Simulation summary

Task: estimate the HSE06 result for TlPt2S3 (P-3m1).
Answer: calculated minimum vertical gap between the valence and conduction bands 1.77 eV, crystallographic density Dx 8.33 g/cm³ and signed distance to the hull of all other phases (positive above) -38 meV atom⁻¹

Task: estimate the HSE06 result for β-Hf₂O(PO₄)₂.
Answer: calculated minimum vertical gap between the valence and conduction bands 6.88 eV